{"compound": "trigonal CsCu3S2 (0001)", "space_group": "#164", "system": "same orientation, cut at a different position", "method": "r²SCAN+rVV10", "remark": "may be polar", "surface energy [J/m2]": 0.70}
{"compound": "BeGa2SnAs4", "space_group": "I-4", "method": "r2SCAN", "D_calc [g/cm^3]": 5.22, "energy relative to the most stable decomposition products [meV/atom]": 2, "E_coh [eV per atom]": 3.38}
{"compound": "monoclinic BaSc4Te6", "space_group": "#10", "method": "r2SCAN", "enthalpy of formation [eV per atom]": -1.50}
{"compound": "monoclinic BaCaCoN2", "space_group": "#12", "method": "r2SCAN", "D_calc [g/cm^3]": 4.60, "energy relative to the most stable decomposition products [meV/atom]": 55, "E_coh [eV per atom]": 4.35}
{"compound": "Ag6GeO4(SO4)", "space_group": "I41/amd", "system": "(100) surface", "method": "r2SCAN", "surface energy [J/m2]": 0.53}
{"compound": "rhombohedral Li6BaHf2Ti6O20", "space_group": "#148", "system": "v_O^{0} defect", "method": "r²SCAN+U", "M_tot(with vacancy) − M_tot(pristine) [μ_B]": 2}
{"compound": "delta′-SrSiO3", "system": "N_O defect", "method": "the study of a defect (r²SCAN, against HSE06's band edges)", "formation energy of the defect with the Fermi level at mid-gap, under growth conditions that favour it [eV]": 1.24}
{"compound": "CuVO3", "space_group": "Pnma", "method": "r2SCAN", "V/N [Å3/atom]": 12.6}